According to r2SCAN, Au3Tm3Sb4 in No. 220 has a ΔE_f of -0.87 eV per atom.